First-principles data

A pair made of a Zr substitutional on Si and an O monovacancy in quartz (O2Si) (P3221, No. 154) (-1 charge state, S = 1/2, symmetry close to C1) was studied in PBEsol on HSE06 geometries, where its net spin on all the O atoms equals 0.26 electrons, its net spin on all the Si atoms equals 0.15 electrons and its net spin on all the Zr atoms equals 0.58 electrons.